B4NbZr [Immm, #71]; DFT-PBEsol; mean density of states in a window of roughly ±0.2 eV centred on E_F 0.248 states/eV per atom; G_VRH 233.0 GPa; E_VRH 545.1 GPa; isotropically averaged Drude plasma energy 6.692 eV; direction-averaged ρλ 9.305 10⁻¹⁶ Ω m²; VRH Poisson's ratio 0.170
CaGaPt2Sr [Imm2, #44]; HSEsol; mean density of states in a window of roughly ±0.2 eV centred on E_F 0.280 states/eV per atom
AuSn [Pm-3m]; LDA (VWN); mean density of states in a window of roughly ±0.2 eV centred on E_F 0.430 states/eV per atom; Fermi velocity averaged over the Fermi surface 12.13 10⁵ m/s
LaMgNi2Si2 [P-3m1, #164]; DFT (LDA); mean density of states in a window of roughly ±0.2 eV centred on E_F 0.620 states/eV per atom
Ga4N3P [P3m1, #156]; DFT (LDA); mean density of states in a window of roughly ±0.2 eV centred on E_F 0.058 states/eV per atom
Ni2SnZr [Fm-3m, #225], on the lattice of NbNi2Sn; DFT (LDA); mean density of states in a window of roughly ±0.2 eV centred on E_F 0.548 states/eV per atom; Fermi velocity averaged over the Fermi surface 3.799 10⁵ m/s; highest spin magnetic moment among all atomic sites 0.000 Bohr magnetons
Al2NTi6 [P-3m1, #164]; WC; mean density of states in a window of roughly ±0.2 eV centred on E_F 1.089 states/eV per atom
AlAs2B3P2 [P3m1, #156], -1% biaxial strain in the (0001) plane; HSEsol; mean density of states in a window of roughly ±0.2 eV centred on E_F 0.135 states/eV per atom; E_strain 2.630 meV per atom; ⟨σ_∥⟩ (tension positive) -2.651 GPa
IrRu [Pmmn]; DFT-r2SCAN; mean density of states in a window of roughly ±0.2 eV centred on E_F 0.869 states/eV per atom; isotropically averaged Drude plasma energy 9.600 eV; direction-averaged ρλ 4.217 10⁻¹⁶ Ω m²
CaGeHZn [P4/nmm, #129], on the lattice of CaNiGeH; DFT-r2SCAN; mean density of states in a window of roughly ±0.2 eV centred on E_F 0.245 states/eV per atom
CoIrNb [P6_3/mmc, #194], +3.6% uniaxial strain along [11-20]; DFT-PBEsol; mean density of states in a window of roughly ±0.2 eV centred on E_F 0.794 states/eV per atom; E_strain 18.76 meV per atom; uniaxial stress (tension positive) 12.20 GPa
Ag2Au [C2/m, #12], -0.75% biaxial strain in the (001) plane; DFT-HSE06; mean density of states in a window of roughly ±0.2 eV centred on E_F 0.221 states/eV per atom; E_strain 0.973 meV per atom; ⟨σ_∥⟩ (tension positive) -1.216 GPa
Cl6RbRe [R-3, #148]; r²SCAN+D3(BJ)-ATM; mean density of states in a window of roughly ±0.2 eV centred on E_F 0.506 states/eV per atom; degree of spin polarisation around E_F 100 %; highest spin magnetic moment among all atomic sites 1.414 Bohr magnetons
AuBiTe2 [R-3m, #166]; DFT-r2SCAN; mean density of states in a window of roughly ±0.2 eV centred on E_F 0.347 states/eV per atom; Fermi velocity averaged over the Fermi surface 8.290 10⁵ m/s
AgGaSnY [Pmmm, #47], on the lattice of MgYGaSn; DFT (LDA); mean density of states in a window of roughly ±0.2 eV centred on E_F 0.418 states/eV per atom; Fermi velocity averaged over the Fermi surface 7.073 10⁵ m/s
AlB2-type hafnium diboride [P6/mmm, #191], -1.5% uniaxial strain along [11-20]; WC; mean density of states in a window of roughly ±0.2 eV centred on E_F 0.093 states/eV per atom
epsilon1-Cu3Ge [Pmmn], -0.5% uniaxial strain along [001]; r²SCAN+D3(BJ)-ATM; mean density of states in a window of roughly ±0.2 eV centred on E_F 0.260 states/eV per atom; E_strain 0.054 meV per atom; uniaxial stress (tension positive) -0.533 GPa
ZnTaN2 [I41/amd], on the lattice of MgTaN2; DFT-PBEsol; mean density of states in a window of roughly ±0.2 eV centred on E_F 0.234 states/eV per atom
B2Co3Sc [P6/mmm, #191], +3% uniaxial strain along [11-20]; DFT (LDA); mean density of states in a window of roughly ±0.2 eV centred on E_F 0.490 states/eV per atom; E_strain 8.885 meV per atom; uniaxial stress (tension positive) 9.252 GPa
LaNiPtZn [R3m, #160]; DFT-HSE06; mean density of states in a window of roughly ±0.2 eV centred on E_F 0.373 states/eV per atom; Fermi velocity averaged over the Fermi surface 5.417 10⁵ m/s
Al5N3P2 [R-3m, #166]; DFT-r2SCAN; mean density of states in a window of roughly ±0.2 eV centred on E_F 0.162 states/eV per atom
Al6CoSi2 [P-62m, #189]; HISS; mean density of states in a window of roughly ±0.2 eV centred on E_F 0.145 states/eV per atom
B4MoSi [P6/mmm, #191], on the lattice of MoAlB4; DFT-r2SCAN; mean density of states in a window of roughly ±0.2 eV centred on E_F 0.479 states/eV per atom; isotropically averaged Drude plasma energy 6.616 eV; free-carrier plasma energy in the ab plane 6.918 eV; c-axis unscreened plasma energy 5.966 eV; direction-averaged ρλ 6.701 10⁻¹⁶ Ω m²; (ρλ)_ab 6.211 10⁻¹⁶ Ω m²
AuGeSb [P3m1], on the lattice of AuGeAs; optB86b-vdW; mean density of states in a window of roughly ±0.2 eV centred on E_F 0.390 states/eV per atom; Fermi velocity averaged over the Fermi surface 11.95 10⁵ m/s